Computed values

Cu (Fm-3m), B step edge (close-packed, triangular microfacet) on the (111) face, no reconstruction, monolayer-high by PBEsol (remark: the same calculation in r2SCAN+rVV10 missed its lab check) => line energy of an isolated step (extrapolated from terraces 5.1 to 13.8 Å wide) 116.7 meV/Å
neutral S atom interacting with a neutral In atom in vacuum, lowest-lying state found, taken as positive with the positive pole at In by scalar-relativistic r2SCAN => dipole moment μ at an interatomic distance of 0.25 Å -0.69 D, dipole moment μ at an interatomic distance of 0.3 Å -1.62 D, dipole moment μ at an interatomic distance of 0.35 Å -2.11 D, dipole moment μ at an interatomic distance of 0.4 Å -2.48 D, dipole moment μ at an interatomic distance of 0.5 Å -2.13 D, dipole moment μ at an interatomic distance of 0.6 Å -1.14 D
Rh(C2H4)2Cp adsorbed on Rh(111) precovered with 10.2 O per nm², A = 1.57 nm² by rev-vdW-DF2 (remark: this method missed its lab check on clean surfaces) => formation energy (against Rh(C2H4)2Cp(g)) -1.16 eV
Al-terminated I4/mmm Al4Ca(001) with a flat, clean surface, cut with its top layer 1.53 Å above the next (Al) layer, termination variant 1, primitive surface cell by r²SCAN => Δd12/d12 0.5 %